DFT results

We ran r²SCAN on CaCl2-type platinum dioxide (temperature: 600, doping: 21) and found that its Fermi surface complexity factor at an electron concentration of 10²¹ cm⁻³ and 600 K is 5.9, its thermoelectric power factor (PF) anisotropy ratio, best/worst axis, with electron doping optimized for the best axis (T = 600 K) is 1.1, its Nv*K* (p = 10²¹ cm⁻³, T = 600 K) is 4.4 and its p-type power factor anisotropy at 600 K (best-axis peak over worst-axis value at the same doping) is 2.1.
We ran r²SCAN on Ag3PSe4 (C2) (temperature: 600, doping: 21) and found that its Fermi surface complexity factor at an electron concentration of 10²¹ cm⁻³ and 600 K is 2.0, its thermoelectric power factor (PF) anisotropy ratio, best/worst axis, with electron doping optimized for the best axis (T = 600 K) is 2.7, its Nv*K* (p = 10²¹ cm⁻³, T = 600 K) is 2.6 and its p-type power factor anisotropy at 600 K (best-axis peak over worst-axis value at the same doping) is 2.4.